First-principles data

Ni substituting for Si at the Σ5 (310)[001] symmetric tilt grain boundary in fluorite NiSi2, substituting for Si 2.7 Å from the boundary plane, one antisite atom per 0.92 nm²; r²SCAN (remark: not checked against measurements); segregation energy relative to a substitutional site in bulk NiSi2 (negative = favorable segregation) 0.79 eV